First-principles data

Calculations on Ac1 Rb1 S2 (P6₃/mmc) with optB86b-vdW yield a lowest Γ-point phonon frequency excluding acoustic modes (imaginary reported as negative) of 30.48 cm^-1.
Calculations on Al1 In1 Mg1 Te4 (I4̄) with r2SCAN meta-GGA yield a lowest Γ-point phonon frequency excluding acoustic modes (imaginary reported as negative) of 54.13 cm^-1, a mean phonon thermal conductivity κ_ph at a temperature of 300 K of 4.063 W/m·K, a κ_lat ⊥ c at 300 K of 3.504 W/m·K, a lattice thermal conductivity parallel to c (300 K) of 5.180 W/m·K and an isotropic average of the lattice thermal conductivity tensor at 300 K in the absence of isotopic disorder of 4.142 W/m·K.
Calculations on Hf1 O1 V2 (Cmmm) with MACE-MPA-0 (machine-learned potential) yield a lowest Γ-point phonon frequency excluding acoustic modes (imaginary reported as negative) of 64.31 cm^-1.
Calculations on Ga2 Ir2 Mg1 Y1 (P3̄m1) with DFT (PBEsol) yield a lowest Γ-point phonon frequency excluding acoustic modes (imaginary reported as negative) of 65.63 cm^-1.